DFT results

| Crystal | Space group | System | Method | Remark | Result | lab value |
|---|---|---|---|---|---|---|
| orthorhombic In2BrI | Amm2 | two-dimensional crystal, 1 layer | LDA | doubtful | VBM depth below vacuum 4.65 eV | - |
| rutile-type RhO2 | - | substitutional F on the O site, 1 in 16 | PBE | - | lattice parameter a 4.548 Å; unit-cell edge length c 3.118 Å; ⟨dNN⟩ (dopant site, 3-fold coordination) 2.087 Å; ΔV_atom/V_atom 1.138 % | - |
| tetragonal HfCoNiSi2 | I-4m2 | (100) face, 3.7 Å film | PBE | - | E_vac − EF 4.38 eV | - |
| orthorhombic HfZrO4 | Pban | - | PBE | - | atomic volume 11.3 Å³ per atom | - |
| zinc-blende SiC | - | - | PBE | - | crystallographic density Dx 3.171 g/cm³; mean nearest-neighbour distance 1.896 Å; avg. distance from C to its 4 NNs 1.896 Å; avg. distance from Si to its 4 NNs 1.896 Å | density = 3.22 g/cm³ (3C, 300 K) |
| AlInGa2Zn2O8 | C2/m | - | PBE+U | doubtful | hole eff. mass (directional harmonic avg.) 2.174 m_0 | - |
| orthorhombic Ge2NCl | Pmn21 | - | PBE | - | computed lowest direct band-gap energy E_dir 0.983 eV | - |
| α-PbO2-type SnO2 | - | (001) face, 7.9 Å film | PBEsol | - | VBM depth below vacuum 7.29 eV | SnO2 (P42/mnm): ionisation energy = 8.6 eV |
| YCu | - | film with its surfaces parallel to the (110) planes, about 7 Å thick | rSCAN | - | E_vac − EF 3.37 eV | - |
| rock-salt ThN | - | (001) face, 5.1 Å film | MACE-MPA-0 (machine-learned potential) | - | surface energy σ 0.83 J m-2 | - |
| Fe3Co2 | R-3m | (0001) surface, 8.2 Å film | PBE | - | mean nearest-neighbour distance 2.366 Å; distance between the top and bottom atomic planes of the slab 7.011 Å; shortest interatomic distance d_min 2.280 Å | - |
| CaMgGe | F-43m | - | PBE | - | atomic volume 26.1 Å³ per atom | - |
| ZrPtSe2Te2 | Pm | - | PBE+D3(BJ) | - | formation energy from the elements -0.72 eV per atom | - |
| Ga3Al3AsSb5 | P1 | Ge substituting for Sb (site 3 of 5), 1 in 10 | LDA | - | lattice parameter a 4.218 Å; lattice parameter b 7.285 Å; unit-cell edge length c 11.20 Å; ⟨dNN⟩ (dopant site, 4-fold coordination) 2.432 Å; ΔV_atom/V_atom -2.068 % | - |
| hexagonal TiClF | P63/mmc | (11-20) face, 6.1 Å film | LDA | - | mean nearest-neighbour distance 2.111 Å; distance between the top and bottom atomic planes of the slab 4.561 Å; shortest interatomic distance d_min 1.997 Å | - |
| MoSi2-type Hf2Cu | - | - | TPSS | - | average DOS within approximately ±0.4 eV of the Fermi level 0.548 states/eV per atom | - |
| CrOBr | Pmmn | - | r2SCAN+rVV10 | - | highest spin magnetic moment among all atomic sites 2.927 Bohr magnetons | - |
| tetragonal Mg4Sb2O | I4/mmm | (001) face, 14.4 Å film | PBEsol | - | mean nearest-neighbour distance 2.401 Å; distance between the top and bottom atomic planes of the slab 11.63 Å; shortest interatomic distance d_min 2.157 Å | - |
| hcp Cd | - | - | WC | - | average DOS within approximately ±0.4 eV of the Fermi level 0.239 states/eV per atom | - |
| orthorhombic Mg4ZnO5 | Immm | (001) face, 14.9 Å film | RPBE | - | EA 2.10 eV | - |
| hexagonal Mg4PBr5 | P-62m | (10-10) face, 20.4 Å film | revPBE+D3(BJ) | - | VBM depth below vacuum 5.74 eV | - |
| hexagonal ThRhGa | P-62m | - | PBEsol | - | formation energy from the elements -0.90 eV per atom | - |
| TiS2 | - | substitutional Sb on the Ti site in a sheet, 1 in 12 | PBE | - | E_vac − EF 5.76 eV | - |
| cubic Ba4Te3Se | Pm-3m | - | PBEsol | - | crystallographic density Dx 5.182 g/cm³; mean nearest-neighbour distance 3.434 Å; lattice parameter a 6.868 Å; avg. distance from Te to its 6 NNs 3.434 Å; avg. distance from Se to its 6 NNs 3.434 Å | - |